Computed values

We ran r2SCAN on an interstitial H atom complexed with a Be dopant on a Si site (H<sub>i</sub>–Be<sub>Si</sub>) in 4H-SiC (charge-state-specific ground-state geometry) (remark: not checked against measurements) and found that its lowest principal value of the elastic dipole (positive if it expands the crystal) (charge 0) is -4.5 eV, its middle principal value of the elastic dipole (positive if it expands the crystal) (charge 0) is 3.4 eV and its highest principal value of the elastic dipole (positive if it expands the crystal) (charge 0) is 12.4 eV.
When a Zr dopant on a La site complexed with a N dopant on an O site (Zr<sub>La</sub>–N<sub>O</sub>) in hexagonal La<sub>2</sub>O<sub>3</sub> (charge-state-specific ground-state geometry) is calculated with HSE06 (remark: not checked against measurements), the lowest principal value of the elastic dipole (positive if it expands the crystal) (charge 0) is -4.0 eV, the middle principal value of the elastic dipole (positive if it expands the crystal) (charge 0) is -4.0 eV and the highest principal value of the elastic dipole (positive if it expands the crystal) (charge 0) is -0.5 eV.